When monoclinic CsAgHfTe3 (P2_1/m) is calculated with r²SCAN+rVV10, the density ρ is 6.58 g/cm^3, the decomposition energy ΔE_d (compound minus competing phases) is -3 meV/atom and the cohesive energy (E_coh) is 3.95 eV/atom. We ran r2SCAN on hexagonal Re35Cu (P-6m2) (no spin) and found that its density ρ is 20.77 g/cm^3, its cohesive energy (E_coh) is 7.42 eV/atom and its density of states at the Fermi level is 0.754 per eV per atom. When cubic ordered Ge0.125Si0.875C (F-43m) is calculated with r²SCAN+rVV10, the density ρ is 3.61 g/cm^3, the decomposition energy ΔE_d (compound minus competing phases) is 47 meV/atom and the cohesive energy (E_coh) is 6.45 eV/atom. When rhombohedral La4IrP2F2 (R-3m) is calculated with r2SCAN, the density ρ is 6.58 g/cm^3, the decomposition energy ΔE_d (compound minus competing phases) is 49 meV/atom, the cohesive energy (E_coh) is 5.78 eV/atom and the density of states at the Fermi level is 0.36 per eV per atom.